Computed values

Formula	Symmetry	Case	Functional	Remark	Formation energy [eV/atom]
LuZnPTe	R-3m	-	MACE-MPA-0 (machine-learned potential)	doubtful: it includes the strain energy of another functional's geometry	-0.83
FeCoAl4O8 (iron cobalt aluminum oxide)	F-43m	-	PBEsol	not the ground state	-2.41
Mo-Pt-Ag-Al compound MoPtAgAl	F-43m	-	RPA@PBEsol	doubtful: it includes the strain energy of another functional's geometry	0.03
Ag2CdSiSe2Te2	C2	-	rSCAN	doubtful: it includes the strain energy of another functional's geometry	-0.31
MoPdGe2Si2	R-3m	-	r2SCAN-L	doubtful: it includes the strain energy of another functional's geometry	0.14
InAuSn	I4/mmm	-	OFR2	doubtful: it includes the strain energy of another functional's geometry	-0.06
Ni-Au-Cu-In compound NiAuCu3In	P-6m2	-	PBEsol	-	0.03
LiFeHfTiO6	R3	-	HSE06	-	-2.77
In5N2As2Sb	R3m	-	PBEsol	-	0.16
Ag2P2Se7	C2/m	-	r²SCAN	-	0.12
CuAs2O6	P-1	-	r²SCAN	doubtful: it includes the strain energy of another functional's geometry	-1.08
Zn3Hg5Se4Te4	P3m1	Cm chemical order, 50% hetero-pairs	r²SCAN	-	-0.37
MgNbRuAl	F-43m	-	vdW-DF	-	-0.34
Cd4Bi2O (cadmium bismuth oxide)	I4/mmm	-	MACE-MPA-0 (machine-learned potential)	-	-0.21
C6H18B3Cl6N3Pb3	R3c	-	SevenNet-0+D3(BJ) (machine-learned potential)	-	-0.45
Sn2Cd2S3Se	P4/mmm	-	r²SCAN	-	-0.51
ZrTeS2	Pm	-	r2SCAN+D3(BJ)	-	-1.20
Y-V-Co compound Y2VCo2	Immm	-	vdW-DF-cx	doubtful: it includes the strain energy of another functional's geometry	-0.17
FeGeOS	P4/nmm	-	LDA	doubtful: it includes the strain energy of another functional's geometry	-0.61
pyrochlore Lu2V2O7	-	moments aligned ferromagnetically	r²SCAN	-	-3.26
Ta4Ge3P	R-3m	-	WC	doubtful: it includes the strain energy of another functional's geometry	-0.12
Sr2CoZnO2S2	P3m1	-	PBEsol	-	-1.70
Ce3Co2Zn2	C2/m	-	r²SCAN	doubtful: it includes the strain energy of another functional's geometry	-0.13
W2TiSe6 (tungsten titanium selenide)	P-6m2	-	PET-OMat-S (machine-learned potential)	doubtful: it includes the strain energy of another functional's geometry	-0.68
PbSn2ZnS4	P4mm	-	HSE06	doubtful: it includes the strain energy of another functional's geometry	-0.39
Al4As3Sb	R3m	-	MS-B86bl	doubtful: it includes the strain energy of another functional's geometry	-0.42
Ba2AlBiO6 (barium aluminum bismuth oxide)	Fm-3m	-	OFR2	-	-2.34
Ir-Rh-Al compound Ir3Rh3Al2	Pmmm	-	optB88-vdW	doubtful: it includes the strain energy of another functional's geometry	-0.41
YbRu3B2	P6/mmm	-	r2SCAN-L	-	-0.39
CaCrIrGe2 (calcium chromium iridium germanide)	I-4m2	-	r²SCAN	-	-0.57
BaSrScBiO6	R3	-	r²SCAN	-	-2.70
Mg2ScN (magnesium scandium nitride)	R-3m	-	PBEsol	-	-0.33